Crystal, Symmetry, Method, Remark, Formation energy [eV per atom]
MgScHf, I4mm, MACE-MPA-0 (machine-learned potential), -, -0.02
ZnGeO3, R32, DFT (r2SCAN), -, -1.70
Zr2Ta4Mo2Si3Ge, C2, DFT (r2SCAN), -, -0.50
Pd5SnGe, P4/mmm, DFT-PBEsol, -, -0.55
Ba3Lu2O6, I4/mmm, MACE-MPA-0 (machine-learned potential), -, -3.17
Rh2Ga2Ge, P-3m1, AM05, doubtful: it includes the strain energy of another functional's geometry, -0.52
Hf3TiPd12, P-3m1, MS-PBEl, doubtful: it includes the strain energy of another functional's geometry, -0.88
MnWN2, P63/mmc, DFT (LDA), -, -0.67
Ag2AsOF5, Imm2, DFT (r2SCAN), -, -1.62
LiAgPb2Te2F2, P-4m2, PET-MAD-S 1.6 (machine-learned potential), -, -1.31
Ba2FePbS6, P4/mmm, SCAN+rVV10, doubtful: it includes the strain energy of another functional's geometry, -1.04
Ga2In4AsSb5, Pmm2, DFT-PBEsol, -, -0.09
ScInGa2S6, Imm2, hybrid DFT (HSE06), -, -0.97
Sc3SbO3, C2/m, DFT (r2SCAN), doubtful: it includes the strain energy of another functional's geometry, -3.01
Au9CuAg2, Cmmm, vdW-DF2, doubtful: it includes the strain energy of another functional's geometry, 0.13
Sr4In2Cu6Sn3Ge5, Fmm2, DFT (r2SCAN), -, -0.36
SrCu2BiF8, P-1, DFT (r2SCAN), -, -2.56
Mn2Zn3Al3, Pmmm, AM05, doubtful: it includes the strain energy of another functional's geometry, -0.17
SrTa2As2O11, Cm, DFT-PBEsol, -, -2.29
SrNiPtSn2, P4/nmm, DFT-PBEsol, -, -0.63
GaAl4BAs6, P3m1, r2SCAN+D3(BJ), doubtful: it includes the strain energy of another functional's geometry, -0.38
Pb3Hg2S4Se, R3m, SCAN, doubtful: it includes the strain energy of another functional's geometry, -0.37
NbCu3, Fm-3m, DFT (r2SCAN), -, 0.10
IrNiP, P4/nmm, WC, doubtful: it includes the strain energy of another functional's geometry, -0.44